Calculations on ordered Pb2MgSe2.5Te0.5 (P-3m1) ((11-20) in-plane biaxial strain of -1.2%) with DFT (PBEsol) yield an atomic volume of 26 A^3/atom.
Calculations on PbMn2Cl6 (P-31m) (+2% axial strain in the [0001] direction) with DFT (PBEsol) yield a mean strain normal to the load axis of -0.614 %.
With hybrid DFT (HSE06), we obtain for Sr2MnMoO6 (I4/m) (remark: doubtful) a calculated band gap of 0.0 eV.
With DFT (r2SCAN), we obtain for La5AgS8 (I-4) ((100) in-plane biaxial strain of -0.8%) a calculated minimum direct energy gap of 2.286 eV.
Calculations on ordered Sr0.5Ca0.5Ni4Sn2 (I422) ((110) in-plane biaxial strain of +0.8%) with DFT (r2SCAN) yield an electronic density of states near the Fermi level (within about 0.4 eV) of 0.694 states/eV per atom, a ΔE vs. the undeformed cell of 0.778 meV/atom and a mean in-plane stress σ∥ (positive = tensile) of 1.073 GPa.
With hybrid DFT (HSE06), we obtain for TiTa2NiSi4 (Pmm2) a Debye temperature (elastic) of 356.1 K.
Calculations on Hf2Ge (I4/mcm) (+0.5% axial strain in the [001] direction) with DFT (r2SCAN) yield a ΔE vs. the undeformed cell of 0.333 meV/atom and a uniaxial stress σ (positive in tension) of 1.179 GPa.
Calculations on Y2Ga4ScAlN8 (Amm2) (-3% uniaxial strain along [001], other dimensions held) with hybrid DFT (HSE06) yield a mean distance to the closest neighbouring atom of 1.967 angstrom, a shortest center-to-vertex distance in the Sc coordination polyhedron of 2.015 angstrom and a longest Sc bond length in the first coordination shell of 2.081 angstrom.
With DFT-LDA, we obtain for ordered Ta0.5Nb0.5Pd2 (Cmmm) a calculated band gap of 0.0 eV.
Calculations on ordered Y2Ga0.5In0.5N3 (C2/m) with DFT (PBEsol) yield an atomic volume of 13 A^3/atom.
Calculations on CaHf2Pt3 (P4/mmm) with DFT (PBEsol) yield an electronic density of states near the Fermi level (within about 0.2 eV) of 0.586 states/eV per atom.
With DFT (r2SCAN), we obtain for CoPd2Zn (P4mm) an atomic volume of 14 A^3/atom.